{"formula": "NbC on 2.15 nm HfO2 and 0.4 nm SiO2, cap plane with 1 Al and 2 Zr, oxygen plane with 3 vacant, contact plane with 4 vacant, second plane with 2 N", "xc": "PBEsol interface line-up with HSE06 oxide band edges", "effective work function of the gate electrode (Φm,eff) [eV]": 4.82}
{"formula": "WC electrode on the HfO2/SiO2 bilayer (2 nm/0.4 nm) with 3 N at the O plane and 1 Sc at the cap plane", "xc": "PBEsol interface line-up with HSE06 oxide band edges", "effective work function of the gate electrode (Φm,eff) [eV]": 4.56}
{"formula": "high-k/metal gate stack of ZrN, 1.8 nm HfO2 and 0.7 nm interfacial SiO2 with 1 Ti at the cap plane, 3 atom(s) missing from the O plane and 4 missing from the contact plane", "xc": "PBEsol interface line-up with HSE06 oxide band edges", "effective work function of the gate electrode (Φm,eff) [eV]": 4.18}
{"formula": "2.6 nm HfO2 film on 0.4 nm SiO2 with a top electrode of HfN and 2 N in the oxygen atomic layer", "xc": "PBEsol interface line-up with HSE06 oxide band edges", "effective work function of the gate electrode (Φm,eff) [eV]": 4.12}
{"formula": "TaC/HfO2(2.5 nm)/SiO2(0.5 nm) MOS structure whose oxygen and contact planes respectively contain 3 N and 2 Hf", "xc": "PBEsol interface line-up with HSE06 oxide band edges", "effective work function of the gate electrode (Φm,eff) [eV]": 4.13}
{"formula": "TiC/HfO2(2.5 nm)/SiO2(0.7 nm) MOS structure whose oxygen and contact planes respectively contain 2 N and 4 Ga", "xc": "PBEsol interface line-up with HSE06 oxide band edges", "effective work function of the gate electrode (Φm,eff) [eV]": 4.59}
{"formula": "TiN/HfO2(2.5 nm)/SiO2(0.5 nm) MOS structure whose oxygen and contact planes respectively contain 2 N and 2 Sc", "xc": "PBEsol interface line-up with HSE06 oxide band edges", "effective work function of the gate electrode (Φm,eff) [eV]": 3.87}
{"formula": "MoC electrode on the HfO2/SiO2 bilayer (1.8 nm/0.4 nm) with 2 N at the O plane and 2 Al at the cap plane", "xc": "PBEsol interface lineup with HSE06 oxide band edges", "effective work function of the gate electrode (Φm,eff) [eV]": 4.60}